DFT results

With r2SCAN+rVV10//rev-vdW-DF2, we obtain for the reaction Ru(CH2CHCH2)2(cod)* → Ru(CH2CHCH2)2* + cod* on Ru(0001) precovered with 7.5 O per nm² (1.59 nm² cell, cod: 1,5-cyclooctadiene) (remark: the same calculation in rev-vdW-DF2 missed its lab check on clean surfaces' barriers; the clean surface's value is doubtful; it binds differently on the clean surface) a ΔETS relative to the clean surface (gas-phase reference for both) of 0.09 eV.